We ran PBEsol on ordered Hf0.5Zr0.5WGe in #107 and found that its ΔHf is -0.5 eV per atom.
We ran HSE06 on SiSe in #36 and found that its calculated VBM–CBM gap is 1.1 eV.